DFT results

r2SCAN run on orthorhombic Ba4Cu3Mn2O4S4 (101) surface (space group No. 72) finished: surface energy = 0.67 J/m2